| crystal | symmetry | functional | remark | mixing energy relative to TiO2 and GeO2 in the P6222 structure [meV atom⁻¹] |
|---|---|---|---|---|
| TiGe2O6 | C222, orthorhombic | revTPSS | doubtful: the cell and its end members may not have kept one structure | -20.23 |